Calculated properties

r2SCAN+rVV10 run on hydroxylated monoclinic ZrO2(-111), with 4.5 bridging OH per nm², C atom (bonded to 3 H and S) of intact adsorbed MeSH, coverage 0.75 per nm² (remark: at best metastable, as a reacted form is lower) finished: carbon–hydrogen bond length = 1.09 angstrom, carbon–sulfur bond length = 1.81 angstrom, vertical position with respect to the top non-H surface atom prior to adsorption = 2.0 angstrom